Calculated properties

| Compound | Space group | Functional | Remark | Energy of mixing from La2CoIn and Y2CoIn in the Cmcm structure [meV/atom] |
|---|---|---|---|---|
| La$_3$YCo$_2$In$_2$ | Cm | vdW-DF2 | doubtful: it includes the strain energy of another functional's geometry | 14.55 |